Calculated properties

## MoO₂Cl₂ adsorbed on monolayer WSe₂ (freestanding), undissociated, 0.66 molecules/nm²
RPBE-D3//r2SCAN+rVV10 results
remark: not checked against measurements
adsorbate binding energy E_b (more negative = stronger binding): -0.55 eV

## reactant complex of the gas-phase oxidative addition RhCp(CO) + CH3OH → RhH(CH3O)Cp(CO), singlet spin state
r2SCAN-D4//ωB97X-D3(BJ) results
remark: not checked against measurements
298 K enthalpy referenced to the isolated reactants: -89.8 kJ/mol

## amorphous AlOF, reaction Al* + F* + Sn(acac)2(g) → Al(acac)* + SnF(acac)(g) at a top Al atom (originally bonded to 4 F and 2 O), 1.39 nm² supercell with the surface rebuilt
r2SCAN+rVV10 results
remark: not checked against measurements; one site of one small amorphous model
reaction energy for uptake of the ligand: -1.23 eV

## isolated Ag⁰–Sn⁰ atom pair, lowest state found, a positive value means Sn is the positive end of the dipole
scalar-relativistic r2SCAN results
electric dipole moment μ(r = 1.4 Å): 0.22 D
electric dipole moment μ(r = 1.5 Å): -0.13 D
electric dipole moment μ(r = 1.6 Å): -0.47 D
electric dipole moment μ(r = 1.8 Å): -0.41 D
electric dipole moment μ(r = 2 Å): -0.67 D
electric dipole moment μ(r = 2.2 Å): -0.76 D

## Si(100)-(2×1), with one Cl on each dimer atom, Cl atom (bonded to Si of the surface; Cl-surface Si 2.07 Å) of reacted Cl2 (split into 2 × Cl (on Si)), coverage 0.85 per nm²
PBEsol ΔSCF on r2SCAN+rVV10 geometries results
remark: not checked against measurements; other products may be lower
Cl 2p3/2 CLS vs. Cl-bonded Cl in gas-phase Cl₂: -3.07 eV

## wurtzite AlN, v_N–Hᵢ center, charge +1, spin 1/2, about C1 symmetry, nucleus: N with 4 Al at 1.85 to 1.90 Å, 1.85 Å from the atom with the most spin, mean of 2 alike
r2SCAN on HSE06 geometries results
remark: this charge is never the stable one
∫(ρ↑ − ρ↓) dV over the atom's Voronoi cell: 0.042 electrons

## bare, unpassivated (100) MgO, surface Mg atom (bonded to 5 O, and to F of the adsorbate; level with the adsorbate-free surface's top heavy atom) beside reacted F2 (split into 2 × F (on Mg)), surface coverage 0.71 nm⁻²
r2SCAN+rVV10 results
remark: other products may be lower
Mg-O bond length (min): 2.01 angstrom
longest Mg-O bond distance: 2.33 angstrom
length of the Mg-F bond to the adsorbed species: 2.16 angstrom

## HCl adsorbed on amorphous SiO₂ (F: 4.1 nm⁻²), undissociated, 0.69 molecules/nm²
RPBE-D3//r2SCAN+rVV10 results
remark: not checked against measurements; one small patch, and a learned potential made the glass; the surface is metastable, as it has a lower form
adsorbate binding energy E_b (more negative = stronger binding): -0.26 eV

## dissociation of adsorbed MoOCl₄ into adsorbed MoOCl₃ and Cl on O-precovered Mo(110) (10.7 O atoms per nm²), surface cell area 1.12 nm²
r2SCAN+rVV10//rev-vdW-DF2 results
remark: the same calculation in rev-vdW-DF2 missed its lab check on clean surfaces' barriers; the layer has a lower arrangement that the search missed; the barrier may be far too high, as the path may not begin at the reactant's lowest pose; the layer rearranges into a higher form than its reference, and a lower one may exist; a lower path, on which other bonds change too, may exist; the clean surface's value is doubtful
transition-state destabilisation relative to the clean surface, both energies referenced to the gas (positive = less stable): 3.85 eV

## gas-phase dissociative electron attachment e⁻ + TaMe2 → TaMe⁻ + CH3
ωB97M-V//ωB97X-D3(BJ) results
remark: not checked against measurements
thermochemical reaction threshold ΔE(0 K): 2.56 eV

## gas-phase reaction PBr2 → PBr + Br
a collision-limit estimate on ωB97M(2)//PBE0-D3(BJ) results
remark: not checked against measurements
common logarithm of an upper bound on the high-pressure-limit rate constant in s⁻¹ at 200 °C: -12.9
common logarithm of an upper bound on the high-pressure-limit rate constant in s⁻¹ at 300 °C: -7.9
common logarithm of an upper bound on the high-pressure-limit rate constant in s⁻¹ at 400 °C: -4.4

## gas-phase reaction PH2(OiPr) → PH2(OH) + propene
ωB97M-V//PBE0-D3(BJ) results
remark: not checked against measurements
ΔH_rxn at 298 K: 73.3 kJ/mol
ΔG (298 K, 1 bar): 23 kJ/mol
ΔG (500 K, 1 bar): -12 kJ/mol
ΔG (700 K, 1 bar): -47 kJ/mol

## gas-phase dissociative ionization e⁻ + PdCl2(PMe3) → PdCl(PMe3) + Cl⁺ + 2 e⁻
PBE0-D3(BJ)//ωB97X-D3(BJ) results
remark: not checked against measurements
thermochemical reaction threshold ΔE(0 K): 16.27 eV

## Ni2 Sb1 Te2 (space group P6₃/mmc), after r2SCAN structural relaxation
r2SCAN meta-GGA results
remark: without dispersion, so weakly bound layers or chains may lie too far apart
ballistic conductance per unit area across the (0001) plane: 0.198 ×10¹⁵ S/m²
ballistic conductance per unit area across the (101̄0) plane: 0.424 ×10¹⁵ S/m²
ballistic conductance per unit area across the (112̄0) plane: 0.421 ×10¹⁵ S/m²
ballistic conductance per unit area across the (101̄1) plane: 0.418 ×10¹⁵ S/m²

## interstitial F in amorphous InGaZnO4 of low density (5.24 g/cm³), charge -1, as a fluoride ion, with F bonded to Ga at 2.00 Å, In at 2.13 Å
r2SCAN meta-GGA results
remark: a learned potential made the glass
highest harmonic frequency from a partial Hessian of the defect atoms only: 401 cm⁻¹
net atomic charge of that F from Bader analysis: -0.77 e

## Co in the Σ = 5 (210) symmetric tilt boundary of fcc Ir, tilt axis [001], occupying Ir lattice sites, 1.21 solutes per nm²
DFT-LDA results
μ(Co solute): 1.21 Bohr magnetons

## gas-phase ion-pair formation e⁻ + MoCp(NH2) → MoCp⁺ + NH2⁻ + e⁻
r2SCAN-D4//ωB97X-D3(BJ) results
remark: not checked against measurements
thermochemical reaction threshold ΔE(0 K): 9.48 eV

## gaseous B(vinyl)⁺, doublet, cation of: vinylboron
ωB97X-D3(BJ) results
Hirshfeld charge on B: 0.60 e
q_Hirshfeld(vinyl): 0.40 e
Hirshfeld ρ_s(B): 0.90
Hirshfeld-integrated spin density ρ_s on the ethenyl group: 0.10

## a single Cu adatom on W(110)
RPBE results
remark: the same calculation in r2SCAN+rVV10 missed its lab check on barriers
minimum activation energy for surface diffusion by hopping: 0.258 eV

## the gas-phase reaction Ge(dmp)2 → Ge(dmp) + dmp, dmp: 3-dimethylaminopropyl
a collision-limit estimate on r2SCAN-D4//PBE0-D3(BJ) results
remark: not checked against measurements
common logarithm of an upper bound on the high-pressure-limit rate constant in s⁻¹ at 200 °C: -6.3
common logarithm of an upper bound on the high-pressure-limit rate constant in s⁻¹ at 300 °C: -1.4
common logarithm of an upper bound on the high-pressure-limit rate constant in s⁻¹ at 400 °C: 2.1

## Sc(N(CH3)2)3 adsorbed on Sc/Si-terminated ScSi(010) (axes c < a < b)
detailed balance with unit sticking on r2SCAN+rVV10//rev-vdW-DF2 results
remark: the same calculation in rev-vdW-DF2 missed its lab check on binding energies; the program warned about an electronic state
common logarithm of the desorption rate coefficient k_des in s⁻¹ at 200 °C: -23.2
common logarithm of the desorption rate coefficient k_des in s⁻¹ at 300 °C: -15.7
common logarithm of the desorption rate coefficient k_des in s⁻¹ at 400 °C: -10.5

## amorphous In-Ga-O with In:Ga = 1:1, O atom (bonded to 2 In and 1 Ga; 2.82 Å from the defect) at an O vacancy (charge 0; the missing O was bonded to 3 Ga; nearest metals Ga at 1.5 Å, Ga at 1.7 Å, Ga at 2.5 Å, In at 3.0 Å and Ga at 3.3 Å)
LAK on r2SCAN geometries results
remark: such values missed their lab check; a learned potential made the glass; the sign means little, as η is near 1
¹⁷O quadrupole coupling C_Q (eQV_zz/h): -4.46 MHz

## surface reaction Rh(C₂H₅)(PF₃)₂(ads) + H(ads) → Rh(PF₃)₂(ads) + C₂H₆(ads) on Rh(111)
harmonic transition-state theory on rev-vdW-DF2 results
remark: this method missed its lab check on barriers
log10 of the forward rate constant in site⁻¹ s⁻¹ at 200 °C and unit coverages: 5.7
log10 of the forward rate constant in site⁻¹ s⁻¹ at 300 °C and unit coverages: 7.0
log10 of the forward rate constant in site⁻¹ s⁻¹ at 400 °C and unit coverages: 8.0
log10 of the backward rate constant in site⁻¹ s⁻¹ at 300 °C and unit coverages: 6.9

## c-BN, point defect Pᵢ, +1 charge state, excluding phonon scattering by free carriers
HSE06 (partly with r2SCAN force constants) + T-matrix and Boltzmann transport results
remark: the same calculation in r2SCAN missed its lab check on dopants that give free carriers; the defect's scattering is probably a little low; rough, as it's largely extrapolated to long waves
κ_ph (T = 300 K, n_def = 1 × 10²¹ cm⁻³): 74.9 W/m-K